Simulation summary

ωB97X-D3(BJ) predicts that the reaction of W(OH)Cl4 with H2O to form W(OH)2Cl3 and HCl in the gas phase has a length of the reacting W–Cl bond in the first reactant of 2.24 Å, a Mayer's bond order for the reacting tungsten-chlorine bond in the first-listed reactant of 1.20, a Hirshfeld stockholder charge of the first reactant's tungsten atom of 0.59 e, a reacting H-O bond distance in reactant 2 of 0.96 Å and a second-reactant Mayer bond order for the H–O bond that undergoes reaction of 1.00.
ωB97X-D3(BJ) gives the product complex (PC) for the ligand exchange WO2Cl2(g) + SiH(CH3)3(g) → WH(O)2Cl(g) + SiCl(CH3)3(g) (singlet state) a W–Cl separation for the bond that undergoes scission in the reaction of 2.83 Å, a tungsten-chlorine bond order from Mayer analysis for the bond that the reaction breaks of 0.26, a Si–H separation for the bond that undergoes scission in the reaction of 3.71 Å, a silicon-hydrogen bond order from Mayer analysis for the bond that the reaction breaks of 0.00, a W–H separation for the bond created by the reaction of 1.72 Å and a Mayer bond order of the new W–H bond made by the reaction of 0.97.
ωB97X-D3(BJ) predicts that the product complex (PC) for the ligand exchange WH3Cl2(g) + AlH3(g) → WH4Cl(g) + AlH2Cl(g) (spin-1/2 state) has a W–Cl separation for the bond that undergoes scission in the reaction of 4.13 Å, a tungsten-chlorine bond order from Mayer analysis for the bond that the reaction breaks of 0.02, an Al–H separation for the bond that undergoes scission in the reaction of 1.81 Å, an aluminum-hydrogen bond order from Mayer analysis for the bond that the reaction breaks of 0.35, a W–H separation for the bond created by the reaction of 1.76 Å and a Mayer bond order of the new W–H bond made by the reaction of 0.64.
ωB97X-D3(BJ) gives the transition state of the gas-phase ligand exchange WH(O)2Cl + AlH3 → WH2(O)2 + AlH2Cl (singlet path, step 1 of 2) a W–Cl separation for the bond that undergoes scission in the reaction of 2.30 Å, a tungsten-chlorine bond order from Mayer analysis for the bond that the reaction breaks of 1.05, an Al–H separation for the bond that undergoes scission in the reaction of 2.34 Å, an aluminum-hydrogen bond order from Mayer analysis for the bond that the reaction breaks of 0.13, a W–H separation for the bond created by the reaction of 1.78 Å and a Mayer bond order of the new W–H bond made by the reaction of 0.81.